Simulation summary

When an In atom (bonded to 5 O; 2.45 Å from the defect) at an O vacancy holding two H (charge +2; as one H on metal and a hydroxyl; the missing O was bonded to 1 In, 1 Ga and 1 Zn; nearest metals Zn at 1.9 Å, In at 2.1 Å, Ga at 2.7 Å, Zn at 3.4 Å and Zn at 3.4 Å) in low-density a-InGaZnO₄ model with ρ = 5.53 g·cm⁻³ is calculated with r²SCAN (remark: such values missed their lab check, which had only other elements; a learned potential made the glass), the nuclear quadrupole interaction constant C_Q(¹¹⁵In) is 184 MHz and the EFG tensor asymmetry is 0.75.